* vanadium disilicide [P6_222, no. 180], vacancy–hydrogen complex (Va_V–H_i): RPBE (remark: not checked against measurements) ΔE_f relative to the most stable H site (V-rich limit set by E_f = 0 for a native defect) 2.80 eV, ΔE_f relative to the most stable H site (Si-rich limit set by E_f = 0 for a native defect) 0.00 eV, relative formation energy of H (most stable site = 0) at chemical potentials midway between the two limits 1.18 eV